With r2SCAN+U, we obtain for SrCr3P4O14 (P21/c) an average net Bader charge per Sr atom of 1.74 e, an average net Bader charge per Cr atom of 1.56 e, an average net Bader charge per P atom of 3.88 e and an average net Bader charge per O atom of -1.57 e.

Calculations on SnPd4Ba2As3 (P-4m2) with r2SCAN yield a ħω_p of 3.94 eV, a v_F,rms of 4.94 ×10⁵ m/s, a ρ·λ of 16.3 ×10⁻¹⁶ Ω m², a lowest plasma frequency ω_p of 2.42 eV, a Drude plasma energy (maximum over directions) of 4.51 eV and a best-axis ρλ of 12.8 ×10⁻¹⁶ Ω m².

With r2SCAN, we obtain for AlGa12Y4 (Im-3m) a ħω_p of 4.80 eV, a v_F,rms of 6.61 ×10⁵ m/s and a ρ·λ of 15.8 ×10⁻¹⁶ Ω m².

Calculations on WYN3 (C2/c) with r2SCAN yield a splitting of the top two valence bands of 0.10 eV.

With r2SCAN+rVV10, we obtain for PtRhLa4Br2 (P2/m) an average net Bader charge per La atom of 1.44 e, an average net Bader charge per Rh atom of -1.94 e, an average net Bader charge per Pt atom of -2.08 e and an average net Bader charge per Br atom of -0.86 e.

With r2SCAN, we obtain for Ru2NiTi3 (P4/mmm) a mean atomic volume of 14.1 Å³ per atom.

With r2SCAN, we obtain for Cr5CsS8 (C2/m) a max. atomic-sphere spin moment m_s of 2.75 Bohr magnetons.

Calculations on ThLiNaS3 (P21/m) with r2SCAN yield a splitting of the top two valence bands of 0.15 eV.

With r2SCAN, we obtain for Ag5SbO5 (C2/m) an electron effective mass for density of states calculations of 0.92 m_0, an effective density of states in the conduction band at 300 K of 2.2e+19 per cm³, a ΔE to next CB of 2.54 eV, a hole effective mass m_p* of 5.2 m_0, a valence-band density-of-states effective mass of 12 m_0 and a N_V (300 K) of 1.1e+21 per cm³.

With r2SCAN, we obtain for GaRbSiO4 (P31c) a principal component of the electric field gradient at the rubidium site of -2.82 ×10²¹ V/m², an asymmetry parameter of the electric field gradient at Rb of 0.00, a modulus of the rubidium nuclear quadrupole coupling e²Qq/h of 9.11 MHz, a frequency of the uppermost Rb NQR line of 4.56 MHz, a principal component of the electric field gradient at the gallium site of 1.83 ×10²¹ V/m² and an asymmetry parameter of the electric field gradient at Ga of 0.00.

With r2SCAN+rVV10, we obtain for AlSnS2 (P3m1) a L* of 68, a color coordinate a* of 0.00, a b* (CIELAB color) of 13 and a C*_ab of 13.

Calculations on Fr2Ag2HfSe4 (C222) with r2SCAN+rVV10 yield a calculated direct gap E_g^dir of 2.47 eV, a calculated band gap with SOC of 2.12 eV and a calculated direct gap E_g,dir with spin-orbit coupling included of 2.45 eV.